Simulation summary

Mg6SSe5 (R3) by SevenNet-l3i5 (machine-learned potential) => enthalpy of formation -1.28 eV/atom